Simulation summary

| Compound | Symmetry | System | Method | Remark | Result |
|---|---|---|---|---|---|
| hexagonal lanthana | No. 164 | Sc substitutional on La, charge +1, spin 1/2, about Cs symmetry, nucleus: O with 5 La at 2.74 to 2.80 Å and 6 O at 3.00 to 3.13 Å, with the most spin | PBEsol on HSE06 geometries | - | a_iso(¹⁷O) -19.5 MHz; anisotropic ¹⁷O hyperfine coupling constant b (A∥ = a + 2b) -75.2 MHz; nuclear quadrupole coupling constant of ¹⁷O -9.19 MHz; spin density integrated over the atom's Voronoi cell 0.538 electrons |
| aluminum arsenide | No. 216 | constant hydrostatic P = 4 GPa, tension ∥ [100], other σij relaxed, σ and ε referenced to the state under P alone | r2SCAN | - | lateral strain ε_lat normal to the plane containing the load axis and [010] at 1% longitudinal tensile strain -0.3 %; lateral strain ε_lat normal to the plane containing the load axis and [010] at 2.5% longitudinal tensile strain -0.9 %; lateral strain ε_lat normal to the plane containing the load axis and [010] at 5% longitudinal tensile strain -1.7 %; lateral strain ε_lat normal to the plane containing the load axis and [010] at 7.5% longitudinal tensile strain -2.4 %; lateral strain ε_lat normal to the plane containing the load axis and [010] at 10% longitudinal tensile strain -3.1 %; lateral strain ε_lat normal to the plane containing the load axis and [010] at 12.5% longitudinal tensile strain -3.6 % |
| adsorbate-free ZnO(10-10) (wurtzite) | - | recoil ejection of O from the surface, outermost O atom held by 3 O-Zn bonds to the surface, recoil direction 50° from the outward normal with random open azimuth, 1.34 nm² cell, 0 K | HSE06 on r2SCAN geometries | not checked against measurements | E_removal (neutral O to infinite separation, unrelaxed) 6.00 eV |
| the aqueous cleavage of the W-N bond of WO2(OH)-NHWO2OH (a cluster model of the oxidised surface of a nitride of W) by HF with H3O⁺ | - | 3 further explicit waters, etchant at 1 mol/L, its parts already together, a path on which the metal first binds the new group | ωB97M-V/C-PCM//B3LYP-D4 | this method missed its lab check; the change with temperature is unreliable; the metal has fewer neighbors than in many solids, so may react far more easily than its film; the metal may hold too few waters; ωB97M-V's barriers on metals are below measured ones; forms with a further bridge, which can be much lower, were left out | log10 of the pseudo-first-order Eyring rate constant per bond in s⁻¹ at 80 °C and 1 mol/L preassociated etchant 9.2 |